Calculated properties

| crystal | symmetry | case | theory | remark | result |
|---|---|---|---|---|---|
| pristine TiN(100) | - | O atom (bonded to H and C; donating an H bond to N) of intact adsorbed acetic acid, surface coverage 0.86 nm⁻² | r²SCAN on r²SCAN+rVV10 geometries | the hole is probably overscreened in this small cell | Bader charge of O (with the core hole, counting its charge) -0.77 e; adsorbate's gain of Bader electrons with the core hole (which overstates the charge transfer) 0.70 |
| a-Al2O3 (7.2 OH/nm²) | - | surface O atom (bonded to H and Al, and to Si of the adsorbate; 0.1 Å below the adsorbate-free surface's top heavy atom) beside intact adsorbed SiCl4, surface coverage 0.90 nm⁻² | r²SCAN on r²SCAN+rVV10 geometries | one small patch, and a learned potential made the glass; the surface is metastable, as it has a lower form; a bond of the surface opens | Bader charge of O (ground state) -1.51 e; Bader charge of O (with the core hole, counting its charge) -0.93 e |
| α-cristobalite SiO2(101) surface with 4.9 single silanol groups per nm² | - | surface O atom (bonded to Si, and to Al of the adsorbate; 0.3 Å below the adsorbate-free surface's top heavy atom) beside the adsorbed product of the step O-AlMe(OiPr)* + H → O-Al(OiPr)* + CH4 (earlier: AlMe2(OiPr) monomer binds at O-H and loses Me as CH4), surface coverage 0.61 nm⁻² | r²SCAN on r²SCAN+rVV10 geometries | the product may have lower forms | Bader charge of O (ground state) -1.64 e; Bader charge of O (with the core hole, counting its charge) -0.91 e |
| HfZrO4 (hafnium zirconate) | No. 7 | O–H defect pair (O(i)–H(i)), polar orthorhombic phase, Hf and Zr in alternate (001) planes, charge -1, on the O site with 2 Hf at 2.04 to 2.14 Å and 1 Zr at 2.17 Å, atom: O with 2 Hf at 2.05 to 2.07 Å, 1 Zr at 2.18 Å and 5 O at 2.35 to 2.65 Å, part of the defect | r²SCAN | - | Bader charge of O (ground state) -1.28 e |
| bare (111) surface of cubic bixbyite In2O3 | - | O atom (in C2H3O2; bonded to C, and to In of the surface; one of 2 alike) of reacted acetic acid (split into C2H3O2 (on In) and H (on O)), surface coverage 0.56 nm⁻² | r²SCAN on r²SCAN+rVV10 geometries | other products may be lower | Bader charge of O (ground state) -1.29 e; Bader charge of O (with the core hole, counting its charge) -0.75 e; adsorbate's gain of Bader electrons with the core hole (which overstates the charge transfer) 0.20; range of the initial-state O 1s shifts over the like atoms (highest less lowest) 0.14 eV |
| rutile tin(IV) oxide | - | Ta–N defect pair (Ta(Sn)–N(O)), q = 0 | r²SCAN | - | Bader charge of O (mean over 2 atoms 3.2 Å from the defect's centre) -1.28 e; Bader charge of O (mean over 2 atoms 3.9 Å from the defect's centre) -1.29 e; Bader charge of Sn (one atom 4.1 Å from the defect's centre) 2.57 e |
| pristine iridium (111) substrate | - | O atom (bonded to O, and to Ir of the surface; one of 2 alike) of intact adsorbed O2, surface coverage 0.98 nm⁻² | r²SCAN on r²SCAN+rVV10 geometries | - | Bader charge of O (ground state) -0.34 e; Bader charge of O (with the core hole, counting its charge) -0.29 e; adsorbate's gain of Bader electrons with the core hole (which overstates the charge transfer) 0.88 |
| bare, unpassivated (101) surface of the anatase polymorph of TiO2 | - | surface O atom (bonded to 2 Ti, and to Mo of the adsorbate; 0.1 Å above the adsorbate-free surface's top heavy atom) beside the adsorbed product of the step MoO2Cl* → MoO2* + Cl* (earlier: MoO2Cl2 dissociates at its bond to Cl), surface coverage 0.86 nm⁻² | r²SCAN on r²SCAN+rVV10 geometries | the product may have lower forms | Bader charge of O (ground state) -1.14 e; Bader charge of O (with the core hole, counting its charge) -0.74 e |
| 2H-moly disulfide | No. 194 | O–N defect pair (O(S)–N(S)), 2H polytype, at the measured lattice, charge -1, atom: O with 3 Mo at 2.08 Å and 1 N at 2.39 Å, part of the defect | r²SCAN | - | Bader charge of O (ground state) -1.02 e |
| bare non-crystalline InGaZnO4 | - | surface O atom (bonded to Ga, Zn and In, and to Al of the adsorbate; 1.9 Å below the adsorbate-free surface's top heavy atom) beside reacted AlMe3 (split into C2H6Al (on O and Zn) and CH3 (on In)), surface coverage 0.86 nm⁻² | r²SCAN on r²SCAN+rVV10 geometries | one small patch, and a learned potential made the glass; other products may be lower | Bader charge of O (ground state) -1.44 e; Bader charge of O (with the core hole, counting its charge) -0.88 e |
| bare monoclinic HfO2(001) | - | surface O atom (bonded to 4 Hf; 2.8 Å below the adsorbate-free surface's top heavy atom) beside reacted acetic acid (split into C2H3O (on Hf and O) and OH (on Hf)), coverage 0.95 per nm² | r²SCAN on r²SCAN+rVV10 geometries | the surface is metastable, as it has a lower form; other products may be lower | Bader charge of O (ground state) -1.35 e; Bader charge of O (with the core hole, counting its charge) -0.82 e |
| baddeleyite (zirconium(IV) oxide) | - | H interstitial (H(i)), q = -1 | r²SCAN | - | Bader charge of O (one atom 4.0 Å from the defect's centre) -1.30 e; Bader charge of Zr (one atom 4.1 Å from the defect's centre) 2.66 e; Bader charge of Zr (one atom 4.2 Å from the defect's centre) 2.65 e |
| (NH2 + H)/GaN(10-10) (one Ga-NH2 bond per top Ga, one N-H bond per top N) | - | O atom (in ClMoO2; bonded to Mo) of the adsorbed product of the step N-H* + MoO2Cl2 → N-MoO2Cl* + HCl, surface coverage 1.01 nm⁻² | r²SCAN on r²SCAN+rVV10 geometries | the product may have lower forms; less sure, as electrons probably drifted into a level that the hole pulls down | Bader charge of O (with the core hole, counting its charge) -0.52 e; adsorbate's gain of Bader electrons with the core hole (which overstates the charge transfer) 0.39 |
| gaseous acetic acid (AcOH) | - | O atom (bonded to C), isolated molecule | r²SCAN on r²SCAN+rVV10 geometries | - | Bader charge of O (ground state) -1.20 e; Bader charge of O (with the core hole, counting its charge) -0.66 e |
| beta-Ga2O3 | C2/m | Al on Ga's site next to interstitial Ga, charge +3, on the Ga site with 4 O at 1.84 to 1.87 Å | r²SCAN | - | Bader charge of O (mean over 2 atoms 3.1 Å from the defect's centre) -1.37 e; Bader charge of O (one atom 3.3 Å from the defect's centre) -1.41 e; Bader charge of Ga (one atom 3.5 Å from the defect's centre) 1.94 e; Bader charge of Ga (mean over 2 atoms 3.6 Å from the defect's centre) 1.99 e; Bader charge of Ga (one atom 3.9 Å from the defect's centre) 1.87 e; Bader charge of O (mean over 2 atoms 3.9 Å from the defect's centre) -1.29 e |
| Cl–Si(100)(2×1) with one Si–Cl bond per dimer atom | - | O atom (in C7H6O; bonded to C, and to Si of the surface) of reacted benzaldehyde (inserted into a surface Si-Si bond), surface coverage 0.85 nm⁻² | r²SCAN on r²SCAN+rVV10 geometries | other products may be lower | Bader charge of O (ground state) -1.38 e; Bader charge of O (with the core hole, counting its charge) -0.82 e; adsorbate's gain of Bader electrons with the core hole (which overstates the charge transfer) 0.29 |